{"compound": "GaAl3N4", "space_group": "R-3m", "system": "neutral O interstitial, 32-atom cell, from the pure elements", "method": "MACE-MPA-0 (machine-learned potential)", "E_form [eV]": 2.0}
{"compound": "zinc blende gallium(III) nitride (110) surface", "system": "7.9-Å-thick slab", "method": "PBEsol", "CBM depth below vacuum [eV]": 4.3, "experimental value": "GaN (P63mc): electron affinity 4.1 eV (n-type)"}
{"compound": "IrPdGe", "space_group": "P4/nmm", "method": "PET-MAD-S 1.6 (machine-learned potential)", "G_Hill [GPa]": 45.17, "VRH-averaged elastic modulus E [GPa]": 124.4, "elastic stiffness coefficient c11 [GPa]": 222.4, "elastic stiffness coefficient c12 [GPa]": 107.3, "elastic stiffness coefficient c13 [GPa]": 149.9, "elastic stiffness coefficient c33 [GPa]": 311.1}
{"compound": "TaSi2C2Sn (11-20) surface", "space_group": "P3m1", "system": "4.7-Å-thick slab", "method": "PBE", "work function [eV]": 4.6}
{"compound": "spinel Sn3N4", "space_group": "Fd-3m", "system": "neutral Sn vacancy (4-fold site), 28-atom cell, Sn-rich", "method": "PBEsol", "E_form [eV]": 8.1}
{"compound": "4H-copper (0001) surface", "system": "4.1-Å-thick slab", "method": "RPBE", "work function [eV]": 4.6, "experimental value": "Cu (phase not stated): work function 4.65 eV (polycrystal or average over low-index faces)"}
{"compound": "CsMnSb", "space_group": "P4/nmm", "system": "Sb-site Bi, 1 in every 8 substituted", "method": "PBEsol", "net spin magnetic moment per cell [μB]": 0.000, "maximum local spin moment [μB]": 3.798}
{"compound": "Ga3PAs2", "space_group": "P3m1", "system": "neutral As-site vacancy (site 2 of 2), 24-atom supercell", "method": "PBE", "remark": "doubtful: the moment doesn't fit the electron count, so bands are partly filled on this k-mesh", "net spin magnetic moment per cell [μB]": 0.556, "maximum local spin moment [μB]": 0.037}
{"compound": "delta-Ni3Sb (100) surface", "system": "8.4-Å-thick slab", "method": "PBEsol", "mean nearest-neighbour distance [angstrom]": 2.533, "film thickness (nucleus to nucleus) [angstrom]": 6.627, "closest atom–atom distance [angstrom]": 2.507}
{"compound": "lithium zinc phosphide (LiZnP)", "system": "(110) film, film thickness ~8 Å", "method": "PBEsol+D3(BJ)", "CBM depth below vacuum [eV]": 2.8}
{"compound": "Si2AsP", "system": "sheet", "method": "SCAN", "remark": "doubtful", "CBM depth below vacuum [eV]": 3.8}
{"compound": "GeSb2Se4", "space_group": "R3m", "system": "sheet, N = 2 layers", "method": "r²SCAN+rVV10", "remark": "doubtful", "work function [eV]": 4.6}